First-principles data

According to HSE06, La incorporated on the Hf sublattice in monoclinic HfO2 in P2_1/c, monoclinic (μ_tot(q = +1) = 2 μB, μ_tot(q = 0) = 1 μB) (remark: the same atoms are lower as another defect; from an extrapolated curve; such values missed their lab check) has a lattice relaxation energy in charge state +1, starting from the relaxed structure of charge state 0 of 1.13 eV and a Huang–Rhys factor S for relaxation in charge state +1 from the geometry of charge state 0 of 31.

At the HISS level, a pair made of P incorporated on the Si sublattice and interstitial H in beta-Si3N4 (net spin moment: 0 μB for charge +2, 1 μB for charge +1, metastable defect configuration for charge +1) (remark: one charge is never the lowest (negative U); the pair isn't bound at some charges; such values missed their lab check) shows a lattice relaxation energy in charge state +2, starting from the relaxed structure of charge state +1 of 2.09 eV, a Huang–Rhys factor S for relaxation in charge state +2 from the geometry of charge state +1 of 33, an effective vibrational quantum ħΩ at charge +2 along the generalized coordinate Q between charge states +2 and +1 of 60 meV, a lattice relaxation energy in charge state +1, starting from the relaxed structure of charge state +2 of 1.12 eV, a Huang–Rhys factor S for relaxation in charge state +1 from the geometry of charge state +2 of 18 and an effective vibrational quantum ħΩ at charge +1 along the generalized coordinate Q between charge states +2 and +1 of 55 meV.

According to HISS, Br on O's site in α-quartz SiO2 in P3221 (net spin 0 μB at charge +1 and 1 μB at charge 0) (remark: from an extrapolated curve; such values missed their lab check) has a lattice relaxation energy in charge state 0, starting from the relaxed structure of charge state +1 of 4.26 eV.

At the HISS level, a pair made of Au at a substitutional site and interstitial H in diamond cubic Si in Fd-3m, cubic (μ_tot(q = 0) = 2 μB, μ_tot(q = -1) = 1 μB) (remark: the spin is unsure; such values missed their lab check) shows a lattice relaxation energy in charge state 0, starting from the relaxed structure of charge state -1 of 0.23 eV and a lattice relaxation energy in charge state -1, starting from the relaxed structure of charge state 0 of 0.20 eV.